r²SCAN run on CePdGa3 in Cmcm finished: bulk modulus under hydrostatic loading = 90.5 GPa
r²SCAN run on ScCo2Ge2 in I4/mmm finished: bulk modulus under hydrostatic loading = 120 GPa
r²SCAN run on Zn2(SeO3)F2 in Pnma finished: bulk modulus under hydrostatic loading = 80.4 GPa
r²SCAN+rVV10 run on vanadyl phosphate in P4/n finished: bulk modulus under hydrostatic loading = 44.8 GPa
r²SCAN run on BaSr4InAl5 in P-6m2 finished: bulk modulus under hydrostatic loading = 34.1 GPa
r²SCAN+U run on Ti8O15 in P1 finished: bulk modulus under hydrostatic loading = 199 GPa
r²SCAN+rVV10 run on BaAg2SiTeSe3 in P1 finished: bulk modulus under hydrostatic loading = 33.4 GPa
r²SCAN run on Mg5Al7O16 in P2/m finished: bulk modulus under hydrostatic loading = 188 GPa
r²SCAN run on Sr5Ta4O15 in P-3c1 finished: bulk modulus under hydrostatic loading = 135 GPa
r²SCAN run on Ti6SiBi2 in P-62m finished: bulk modulus under hydrostatic loading = 106 GPa
r²SCAN run on La2IrPd3As4 in P-4m2 finished: bulk modulus under hydrostatic loading = 126 GPa
r²SCAN+rVV10 run on C6H8N2O4 in P21/c finished: bulk modulus under hydrostatic loading = 12.5 GPa
r²SCAN run on Tm4O4(BO3)Cl in P21/c finished: bulk modulus under hydrostatic loading = 113 GPa
r²SCAN+rVV10 run on In3SbSe6 in P21/m finished: bulk modulus under hydrostatic loading = 27.5 GPa
r²SCAN run on NaGaGe2O6 in C2/c finished: bulk modulus under hydrostatic loading = 92.9 GPa
r²SCAN run on MoPd9Au2 in P4/mmm finished: bulk modulus under hydrostatic loading = 186 GPa